1. Pt5Hg2Al [P4/mmm], face: (0 0 1): r2SCAN (remark: with most of the surface rearranged) area-averaged γ of the equilibrium crystal shape (ECS) 1.16 J/m², fraction of the Wulff shape covered by the predominant {hkl} family 43 %, degree of flatness of the equilibrium particle shape 1.13, Wulff shape elongation 1, sphericity of the Wulff shape 0.94, E$_f$ of a 5 nm nanoparticle -0.184 eV atom⁻¹
2. Ta$_8$SbS [P4mm, no. 99]: r2SCAN area-averaged γ of the equilibrium crystal shape (ECS) 0.57 J/m², fraction of the Wulff shape covered by the predominant {hkl} family 81 %, degree of flatness of the equilibrium particle shape 7.89, Wulff shape elongation 1, sphericity of the Wulff shape 0.49, E$_f$ of a 5 nm nanoparticle -0.084 eV atom⁻¹
3. ScAlF6 [R-3]: r2SCAN area-averaged γ of the equilibrium crystal shape (ECS) 0.86 J/m², fraction of the Wulff shape covered by the predominant {hkl} family 62 %, degree of flatness of the equilibrium particle shape 1, Wulff shape elongation 1.04, sphericity of the Wulff shape 0.90, E$_f$ of a 5 nm nanoparticle -3.975 eV atom⁻¹
4. defect chalcopyrite ZnIn$_2$Te$_4$: PBEsol area-averaged γ of the equilibrium crystal shape (ECS) 0.39 J/m², degree of flatness of the equilibrium particle shape 1, Wulff shape elongation 1.04, sphericity of the Wulff shape 0.92, E$_f$ of a 5 nm nanoparticle -0.218 eV atom⁻¹
5. Rb2TeSe [Pmmn]: r²SCAN+rVV10 area-averaged γ of the equilibrium crystal shape (ECS) 0.17 J/m², degree of flatness of the equilibrium particle shape 1.32, Wulff shape elongation 1.14, E$_f$ of a 5 nm nanoparticle -0.952 eV atom⁻¹
6. Rb$_4$Co$_2$W$_2$N$_7$ [P$\bar{1}$, no. 2]: r2SCAN area-averaged γ of the equilibrium crystal shape (ECS) 0.34 J/m², fraction of the Wulff shape covered by the predominant {hkl} family 61 %, degree of flatness of the equilibrium particle shape 2.9, Wulff shape elongation 1.07, sphericity of the Wulff shape 0.72, E$_f$ of a 5 nm nanoparticle -0.319 eV atom⁻¹
7. Y3Si2As [Pmmn]: r2SCAN area-averaged γ of the equilibrium crystal shape (ECS) 0.93 J/m², degree of flatness of the equilibrium particle shape 1.1, Wulff shape elongation 1.09, sphericity of the Wulff shape 0.85, E$_f$ of a 5 nm nanoparticle -0.991 eV atom⁻¹
8. InW$_2$N$_3$ [P$\bar{6}$m2, no. 187]: r²SCAN+rVV10 area-averaged γ of the equilibrium crystal shape (ECS) 1.71 J/m², fraction of the Wulff shape covered by the predominant {hkl} family 46 %, degree of flatness of the equilibrium particle shape 2.36, Wulff shape elongation 1, sphericity of the Wulff shape 0.83, E$_f$ of a 5 nm nanoparticle -0.334 eV atom⁻¹
9. CdAl [P6$_3$/mmc, no. 194], face: (0 0 1): r²SCAN+rVV10 area-averaged γ of the equilibrium crystal shape (ECS) 0.67 J/m², fraction of the Wulff shape covered by the predominant {hkl} family 38 %, degree of flatness of the equilibrium particle shape 1.6, Wulff shape elongation 1, E$_f$ of a 5 nm nanoparticle 0.176 eV atom⁻¹, proportion of the equilibrium crystal habit covered by {0001} faces 38 %
10. Fe$_3$CrO$_6$ [I$\bar{4}$m2, no. 119]: r²SCAN+U (remark: with most of the surface rearranged) area-averaged γ of the equilibrium crystal shape (ECS) 0.94 J/m², fraction of the Wulff shape covered by the predominant {hkl} family 49 %, degree of flatness of the equilibrium particle shape 1.64, Wulff shape elongation 1, sphericity of the Wulff shape 0.80, E$_f$ of a 5 nm nanoparticle -1.723 eV atom⁻¹
11. Pt$_2$Si$_3$ [Pnma, no. 62]: r2SCAN area-averaged γ of the equilibrium crystal shape (ECS) 1.41 J/m², fraction of the Wulff shape covered by the predominant {hkl} family 23 %, degree of flatness of the equilibrium particle shape 1.1, Wulff shape elongation 1.05, sphericity of the Wulff shape 0.95, E$_f$ of a 5 nm nanoparticle -0.360 eV atom⁻¹
12. BaHf3Sb4 [Fmmm]: r²SCAN+rVV10 area-averaged γ of the equilibrium crystal shape (ECS) 0.65 J/m², fraction of the Wulff shape covered by the predominant {hkl} family 61 %, degree of flatness of the equilibrium particle shape 3.01, Wulff shape elongation 1.02, sphericity of the Wulff shape 0.75, E$_f$ of a 5 nm nanoparticle -0.593 eV atom⁻¹
13. Sr20Ag17Au16 [Cm]: r²SCAN+rVV10 area-averaged γ of the equilibrium crystal shape (ECS) 0.68 J/m², fraction of the Wulff shape covered by the predominant {hkl} family 32 %, degree of flatness of the equilibrium particle shape 1.94, Wulff shape elongation 1.04, E$_f$ of a 5 nm nanoparticle -0.336 eV atom⁻¹
14. orthorhombic ScCsF₄ [Pmmn]: r2SCAN area-averaged γ of the equilibrium crystal shape (ECS) 0.42 J/m², fraction of the Wulff shape covered by the predominant {hkl} family 27 %, degree of flatness of the equilibrium particle shape 1.37, Wulff shape elongation 1, sphericity of the Wulff shape 0.92, E$_f$ of a 5 nm nanoparticle -3.839 eV atom⁻¹
15. PbTa2O6 [P-31m]: r2SCAN area-averaged γ of the equilibrium crystal shape (ECS) 0.53 J/m², fraction of the Wulff shape covered by the predominant {hkl} family 38 %, degree of flatness of the equilibrium particle shape 2.55, Wulff shape elongation 1, sphericity of the Wulff shape 0.82, E$_f$ of a 5 nm nanoparticle -2.666 eV atom⁻¹
16. SrSnAs [P4/nmm, no. 129]: PBEsol area-averaged γ of the equilibrium crystal shape (ECS) 0.38 J/m², fraction of the Wulff shape covered by the predominant {hkl} family 62 %, degree of flatness of the equilibrium particle shape 1.24, Wulff shape elongation 1, sphericity of the Wulff shape 0.80, E$_f$ of a 5 nm nanoparticle -0.659 eV atom⁻¹
17. KTaO$_2$ [P6$_3$/mmc, no. 194]: r2SCAN area-averaged γ of the equilibrium crystal shape (ECS) 0.70 J/m², fraction of the Wulff shape covered by the predominant {hkl} family 54 %, degree of flatness of the equilibrium particle shape 2.41, Wulff shape elongation 1, sphericity of the Wulff shape 0.79, E$_f$ of a 5 nm nanoparticle -2.212 eV atom⁻¹
18. NdCoSi [P4/nmm, no. 129]: r²SCAN+rVV10 area-averaged γ of the equilibrium crystal shape (ECS) 1.17 J/m², fraction of the Wulff shape covered by the predominant {hkl} family 50 %, degree of flatness of the equilibrium particle shape 2.28, Wulff shape elongation 1, E$_f$ of a 5 nm nanoparticle -0.458 eV atom⁻¹
19. double perovskite Ba$_2$YSbO$_6$ [Fm$\bar{3}$m, no. 225]: r2SCAN area-averaged γ of the equilibrium crystal shape (ECS) 1.28 J/m², degree of flatness of the equilibrium particle shape 1, Wulff shape elongation 1, sphericity of the Wulff shape 0.92, E$_f$ of a 5 nm nanoparticle -2.797 eV atom⁻¹
20. Cs2Ti9Pb5Bi6 [R-3m]: r²SCAN+rVV10 area-averaged γ of the equilibrium crystal shape (ECS) 0.37 J/m², fraction of the Wulff shape covered by the predominant {hkl} family 73 %, degree of flatness of the equilibrium particle shape 4.97, Wulff shape elongation 1, sphericity of the Wulff shape 0.61, E$_f$ of a 5 nm nanoparticle -0.174 eV atom⁻¹
21. ScAlO$_3$ [C2/m, no. 12]: r2SCAN area-averaged γ of the equilibrium crystal shape (ECS) 1.05 J/m², fraction of the Wulff shape covered by the predominant {hkl} family 46 %, degree of flatness of the equilibrium particle shape 1.8, Wulff shape elongation 1.31, sphericity of the Wulff shape 0.80, E$_f$ of a 5 nm nanoparticle -3.443 eV atom⁻¹
22. Ta5Ni35CuIn5Te4 [Amm2]: r2SCAN area-averaged γ of the equilibrium crystal shape (ECS) 0.60 J/m², fraction of the Wulff shape covered by the predominant {hkl} family 78 %, degree of flatness of the equilibrium particle shape 7.27, Wulff shape elongation 1.01, sphericity of the Wulff shape 0.52, E$_f$ of a 5 nm nanoparticle -0.075 eV atom⁻¹
23. NaCo8Al6Sb2 [P4/mmm]: r2SCAN area-averaged γ of the equilibrium crystal shape (ECS) 0.66 J/m², fraction of the Wulff shape covered by the predominant {hkl} family 75 %, degree of flatness of the equilibrium particle shape 5.9, Wulff shape elongation 1
24. Li4Al4AsSe6Br [F-43m]: r²SCAN+rVV10 area-averaged γ of the equilibrium crystal shape (ECS) 0.57 J/m², fraction of the Wulff shape covered by the predominant {hkl} family 100 %, degree of flatness of the equilibrium particle shape 1, Wulff shape elongation 1, sphericity of the Wulff shape 0.90, E$_f$ of a 5 nm nanoparticle -1.110 eV atom⁻¹